At the HSE06 on r2SCAN geometries level, an In atom (bonded to 5 O; to 6 O without the defect; 2.58 Å from the defect) at an O vacancy (charge +2; the missing O was bonded to 3 In and 1 Zn; nearest metals In at 2.2 Å, Zn at 2.3 Å, In at 2.4 Å, In at 2.6 Å and Ga at 3.1 Å) in InGaZnO4 (amorphous) (remark: such values missed their lab check, which had only other elements; a learned potential made the glass) shows a ¹¹⁵In NQCC (C_Q) of 172 MHz.
According to HSE06 hybrid DFT, H interstitial in 2:1:2 (In:Ga:Zn) amorphous In-Ga-Zn oxide (independent structural model 1 with 161 atoms) (remark: a learned potential made the glass; not checked against measurements; the RPA puts such levels lower in energy; the trap may ionise in a larger cell) has a (+1/-1) charge transition level below the conduction band minimum, between the most stable site of each charge state of -0.71 eV.